Calculated properties

- SiO2, (100)-oriented film, about 8 Å thick: DFT (PBE) electron affinity 4.1 eV
- cubic AlAs, (110) face, 4.0 Å film: DFT-LDA electron affinity 4.0 eV [measured: AlAs (zincblende, F-43m): electron affinity 3.5 eV (298 K)]
- ZrHf2S6 [#12], 2D sheet, 2 layers: HSE06@PBE electron affinity 4.9 eV
- ZnCdSe2 [#160], (11-20) face, 4.1 Å film: DFT (r2SCAN) electron affinity 3.5 eV
- CdMgS2 [#166], (11-20) face, 15.2 Å film: DFT (r2SCAN) electron affinity 4.0 eV
- SnO [#31], 2D sheet, 1 layer: r2SCAN+rVV10 electron affinity 2.8 eV [measured: SnO (P4/nmm): electron affinity 3.8 eV (printed film about 4 nm thick, UPS)]
- ZnCdTe2 [#160], (11-20) face, 6.8 Å film: PBEsol+D3(BJ) electron affinity 3.8 eV
- Zn5S3Se2 [#160], (11-20) face, 3.9 Å film: DFT (PBE) electron affinity 3.3 eV